Sn2NBr, freestanding sheet; WC; ionization potential (IP) 5.58 eV
NiPt2CoSi4 (Pm, #6); WC; calculated band gap 0.00 eV
TiSnBa2O6 (Fm-3m, #225), under 3 GPa; r2SCAN+SOC; volume per atom 13.2 Å³/atom
LaNiGa2 (Cmmm); DFT-PBE; volume per atom 20.1 Å³/atom
AlGaBAs3 (P3m1, #156), (0001)-plane biaxial strain: +0.8%; GW (G0W0 from PBE); calculated direct gap Eg,dir 0.653 eV
MnAl2Te4 (Fmm2); DFT-PBEsol; magnetic moment 0.00 Bohr magnetons per atom
HfTi3N2 (Pmn21), +1.2% biaxial strain in the (001) plane; PET-OMAD-S (machine-learned potential); strain energy per atom 4.061 meV atom⁻¹; mean in-plane normal stress in the tension-positive convention 4.114 GPa
MgTl2As2 (R-3m), on the lattice of MgAl2As2; DFT-PBE; calculated band gap 0.00 eV
MgZnO2 (P-4m2), +2.4% biaxial strain in the (100) plane; RPBE; volume per atom 13.0 Å³/atom
Ni2CoRuSi8 (Cm, #8); DFT-PBE; ΔHf -0.39 eV per atom
MoTiN2 (P-3m1, #164), keeping the ZrMoN2 lattice; DFT (LDA); density of states N(E) averaged over approximately EF ± 0.2 eV 0.320 states/eV per atom; Fermi velocity averaged over the Fermi surface 3.122 10⁵ m/s
Si4C3Ge (Amm2); PBE+D3(BJ); density of states N(E) averaged over approximately EF ± 0.2 eV 0.097 states/eV per atom
Ti2NiCuF11 (C2/m, #12); DFT-r2SCAN; largest on-site spin moment 1.780 Bohr magnetons
As2SiWO8 (Pm, #6); MS2 (remark: doubtful: it includes the strain energy of another functional's geometry); ΔHf -1.64 eV per atom
MoCdLa2O6 (R-3, #148); MACE-MPA-0 (machine-learned potential) (remark: without LO-TO splitting); highest-frequency Γ mode without LO–TO splitting 636 cm^-1
ordered Mg0.6Zn0.4O (R-3m, #166), under 4 GPa; DFT-PBEsol; calculated band gap 2.31 eV